DFT results

Li2NiH4 (No. 139), at the lattice parameters of Li2PdH4
functional: GGA-PBEsol
second-order elastic constant C13: -1.88 GPa
second-order elastic constant C33: 58.00 GPa
second-order elastic constant C44: 5.38 GPa
polycrystalline Poisson's ratio ν (Hill average): 0.235